Calculated properties

Within r²SCAN, LiRh2Si2 in P4/mbm is found to have a formation energy of -0.79 eV/atom. In experiments on TaS2 (hexagonal), the formation enthalpy is -354 kJ/mol (298 K). Within optB86b-vdW, 4Hb-TaS2 is found to have a formation energy of -1.13 eV/atom.